Calculated properties

crystal  symmetry  theory  reciprocal screening length [Å⁻¹]
silicon monoselenide  Cmc21  a fit to the RPA's screening (on r²SCAN's bands)  1.17
ScAl(BO3)2  R-3  a fit to the RPA's screening (on r²SCAN's bands)  1.51
zinc-blende GeSi  F-43m  a fit to the RPA's screening (on r²SCAN's bands)  1.22
GaAlO3  Pna21  a fit to the RPA's screening (on r²SCAN's bands)  1.46